Calculated properties

ωB97M-V//ωB97X-D3(BJ) gives the vapor-phase conversion of SiCl2(CH3)2 and Al(CH3)3 into SiCl(CH3)3 and Al(CH3)2Cl by exchange of ligands an Eckart tunnelling correction κ for the highest-energy TS at 100 °C of 1, an Eckart tunnelling correction κ for the highest-energy TS at 200 °C of 1, an Eckart tunnelling correction κ for the highest-energy TS at 300 °C of 1 and an Eckart tunnelling correction κ for the highest-energy TS at 400 °C of 1.